| compound | symmetry | case | functional | remark | result |
|---|---|---|---|---|---|
| tetragonal Ca$_{3}$AsBrCl$_{2}$ | No. 123 | - | vdW-DF2 | - | mean atomic volume 29.6 Å^3/atom |
| SnZnHf₄C₂ | P6̄m2 | - | HSEsol | - | theoretical E$_{g}$ 0.00 eV |
| monoclinic lithium azide (LiN$_{3}$) | No. 12 | - | DFT-r2SCAN | - | mean atomic volume 10.7 Å^3/atom |
| monoclinic Pt$_{3}$NiLa$_{4}$Si$_{4}$ | No. 5 | - | vdW-DF3-opt2 | - | mean atomic volume 21.5 Å^3/atom |
| GaAl4N2Sb3 | I-4m2 | - | DFT-HSE06 | doubtful: it relaxed to a cell whose proportions differ from the given one's by over 8%; without LO-TO splitting | top zone-centre optical mode 478 1/cm |
| monoclinic Bi$_{2}$AuAgSr$_{2}$ | No. 8 | - | DFT-r2SCAN | - | Au–neighbour distance averaged over the 3 closest atoms 2.832 angstrom; Ag–neighbour distance averaged over the 3 closest atoms 2.820 angstrom |
| orthorhombic CdZr$_{2}$N | No. 63 | - | DFT-r2SCAN | - | lowest optical phonon frequency at Γ (imaginary shown as negative) 61.95 1/cm |
| trirutile-type magnesium tantalate | - | +1.5% biaxial strain in the (001) plane | DFT-r2SCAN | without LO-TO splitting | top zone-centre optical mode 869 1/cm |
| tetragonal CuLaTe | No. 129 | - | DFT-r2SCAN | - | mean atomic volume 27.9 Å^3/atom |
| trigonal Sn$_{2}$Ca | No. 164 | - | DFT-HSE06 | - | theoretical E$_{g}$ 0.00 eV |
| rhombohedral FeV$_{3}$Ti$_{2}$ | No. 166 | - | DFT-PBEsol | without LO-TO splitting | top zone-centre optical mode 403 1/cm |
| tetragonal ScRb$_{2}$Cl$_{5}$ | No. 123 | on the lattice of Cs2ScCl5 | DFT-r2SCAN | - | theoretical E$_{g}$ 3.92 eV |
| MgZn3S2Se2 | Pm | - | DFT-r2SCAN | - | calculated density 4.190 g/cm³; mean nearest-neighbor separation 2.392 angstrom; lattice parameter a 6.847 angstrom; unit-cell parameter b 3.949 angstrom; c-axis lattice parameter 6.876 angstrom; conventional-cell β 109.4 ° |
| chalcopyrite cadmium silicon arsenide | - | - | PET-OMAD-S (machine-learned potential) | - | Hill-averaged shear modulus G$_{H}$ 31.25 GPa; Hill Young's modulus E$_{H}$ 80.82 GPa; elastic stiffness constant C$_{11}$ 96.35 GPa; elastic stiffness constant C$_{12}$ 51.99 GPa; elastic stiffness constant C$_{13}$ 51.08 GPa; elastic stiffness constant C$_{33}$ 86.50 GPa |
| tetragonal MnLiCsTe$_{2}$ | No. 119 | - | DFT-PBEsol | not the ground state | mean atomic volume 31.0 Å^3/atom |
| ZnWN2 | P63/mmc | -0.75% biaxial strain in the (10-10) plane | DFT-HSE06 | - | theoretical E$_{g}$ 0.96 eV |
| Na2ZnSiSe4 | I-4 | - | DFT-PBEsol | - | theoretical E$_{g}$ 2.14 eV |
| monoclinic TiHfGeSi$_{3}$ | No. 5 | - | rev-vdW-DF2 | - | electronic DOS in a window of about ±0.4 eV centered on the Fermi energy 0.352 states/eV per atom |
| hexagonal TaZr$_{5}$C$_{2}$N$_{4}$ | No. 187 | - | DFT-HSE06 | - | electronic DOS in a window of about ±0.4 eV centered on the Fermi energy 0.192 states/eV per atom |
| orthorhombic AlCuPtNi | No. 47 | on the lattice of AgPtCuAl | OFR2 | - | total magnetic moment per atom 0.00 μB per atom |
| tetragonal PdMoHf$_{2}$ | No. 123 | - | vdW-DF3-opt1 | - | formation energy from the elements -0.48 eV per atom |
| orthorhombic AlCo$_{3}$Hf$_{2}$ | No. 65 | - | DFT-r2SCAN | - | lowest optical phonon frequency at Γ (imaginary shown as negative) 96.22 1/cm |
| tetragonal RaLi$_{2}$GeSe$_{4}$ | No. 121 | -0.8% biaxial strain in the (001) plane | DFT-PBEsol | - | energy difference ΔE with respect to the unstrained lattice 0.679 meV atom⁻¹; average in-plane normal stress (+ tensile, − compressive) -0.530 GPa |
| trigonal GaInAsSb | No. 156 | - | DFT-PBEsol | - | electronic DOS in a window of about ±0.2 eV centered on the Fermi energy 0.119 states/eV per atom |